First-principles data

With DFT-PBE, we obtain for a two-dimensional crystal of WO₂ a CBM effective mass of 0.37 m_e.

Calculations on Si5C3 (Pm) (+2% uniaxial strain along [100]) with rSCAN yield a density of states within about 0.2 eV of the Fermi energy of 0.129 states/eV per atom.

Calculations on ordered Ge₀.₃₇₅Si₀.₆₂₅ (#38) (-2% biaxial strain in the (100) plane) with Tersoff (force field) (remark: without LO-TO splitting) yield a highest-frequency Γ mode without LO–TO splitting of 545 cm⁻¹.

With rSCAN, we obtain for Pb2HgSeTe2 (P3m1) (remark: doubtful: it includes the strain energy of another functional's geometry) an E_form of -0.29 eV atom⁻¹.